With PET-MAD-S 1.6 (machine-learned potential), we obtain for tetragonal AlPdRh<sub>2</sub> (#139) (remark: without LO-TO splitting) a maximum zone-center phonon frequency (no LO-TO splitting) of 260 1/cm.

With PET-OMAD-S (machine-learned potential), we obtain for monoclinic AgSbS (#12) (3 GPa) (remark: doubtful: it relaxed to a cell whose proportions differ from the given one's by over 8%; without LO-TO splitting) a maximum zone-center phonon frequency (no LO-TO splitting) of 331 1/cm.